Simulation summary

RuWN2 (P3m1), (11-20) surface, 8.5 Å film by DFT-PBE → E_vac − EF 4.56 eV
HfZrTi4V2Si8 (Cmmm) by PET-OMat-S (machine-learned potential) → volume per atom 15.1 Å^3/atom